According to r2SCAN, Y4SiSe3 in I4/mmm has a shear modulus of 50.8 GPa, an elastic modulus (E) of 125 GPa, a negative ratio of transverse to axial strain of 0.23, a density of 5.30 g/cm³, a bulk modulus of 78.6 GPa and an A^U of 0.90.

According to r2SCAN+U+rVV10, MnGeBr4 in C2/m has an elastic stiffness C11 of 24.6 GPa, an elastic stiffness C12 of 9.4 GPa, an elastic stiffness C13 of 11.6 GPa, an elastic stiffness C22 of 52.5 GPa, an elastic stiffness C23 of 16.4 GPa and an elastic stiffness C33 of 49.6 GPa.